1. bond-breaking step that turns adsorbed Hf(NH3)F4 into adsorbed Hf(NH3)F3 plus fluorine adatom on Hf/N-terminated HfN(100): rev-vdW-DF2 Hf–F distance in the transition state, breaking bond 3.30 angstrom, magnitude of the TS imaginary frequency with the slab atoms held fixed 47 cm^-1, net adsorbate charge at the transition state from Bader analysis -1.08 e, zero-point energy correction to the forward activation energy -0.02 eV